When Si-terminated C54 TiSi2(010) with one adsorbed Cl atom per cell (cut with its top layer 0.72 Å above the next (Ti) layer, 163 Å² surface cell, with a the shortest axis and c the longest) is calculated with r2SCAN + Boltzmann transport (remark: this method missed its lab check on pure metals; the bare face reconstructs in this cell), the diffuseness 1 - p of electron scattering (share of drift momentum lost, 0 if specular) is 0.511, the added resistivity times thickness per surface of a thick film (averaged over current directions) is 9.89 μΩ cm nm, the added resistivity times thickness per surface of a thick film (current along [100]) is 6.84 μΩ cm nm, the added resistivity times thickness per surface of a thick film (current along [001]) is 13.03 μΩ cm nm, the diffuse-scattering cross-section per defect is 12.9 Å² and the rise in resistivity times thickness over the clean surface's, scaled to one defect per nm² is 2.50 μΩ cm nm.